With PBE+D3(BJ), we obtain for trigonal ordered In0.5Al0.5BN2 in P3m1 (on the lattice of GaAlB2N4) a density of states N(E) averaged over approximately EF ± 0.2 eV of 0.249 states/eV per atom.

Calculations on orthorhombic Al2In2Sr in Imm2 with DFT-PBEsol yield a density of states N(E) averaged over approximately EF ± 0.2 eV of 0.273 states/eV per atom.